SrAuAs (strontium gold arsenide) (P6_3/mmc, No. 194), +3% biaxial strain in the (10-10) plane; vdW-DF-C09 (remark: without LO-TO splitting); ω_max(Γ) 170 cm-1
Pb2ZrSnO6 (lead zirconium tin oxide) (Amm2, No. 38); DFT-PBE (remark: doubtful); directional harmonic mean hole mass ⟨1/mh*⟩⁻¹ 0.657 m0